First-principles data

| formula | space group | system | functional | theoretical ε(lowest unoccupied) − ε(highest occupied) [eV] |
|---|---|---|---|---|
| S7 Sn4 Te1 | R3m, No. 160 | neutral tin self-interstitial (Sn_i), cell size N_atoms = 24 | PW91 | 0.000 |
| As3 In6 P1 Sb2 | P3m1, No. 156 | - | r²SCAN | 0.000 |